orthorhombic Ca-Ag-Zn compound CaAgZn2 [Cmcm] by r2SCAN meta-GGA → elastic stiffness constant C11 99.5 GPa, elastic stiffness constant C12 35.5 GPa, elastic stiffness constant C13 52.0 GPa, elastic stiffness constant C22 92.3 GPa, elastic stiffness constant C23 49.0 GPa, elastic stiffness constant C33 80.1 GPa
orthorhombic BC3Y3 [Cmcm] by r2SCAN meta-GGA → elastic stiffness constant C44 45.1 GPa, elastic stiffness constant C55 20.4 GPa, elastic stiffness constant C66 92.5 GPa
triclinic C18H24O2 [P-1] by r²SCAN+rVV10 → elastic stiffness constant C44 6.9 GPa, elastic stiffness constant C55 11.5 GPa, elastic stiffness constant C66 11.2 GPa, elastic stiffness constant C14 2.6 GPa, elastic stiffness constant C15 11.0 GPa, elastic stiffness constant C16 11.4 GPa
orthorhombic Sc-Mo-Al compound ScMoAl2 [Immm] by r2SCAN meta-GGA → elastic stiffness constant C44 80.2 GPa, elastic stiffness constant C55 137 GPa, elastic stiffness constant C66 91.2 GPa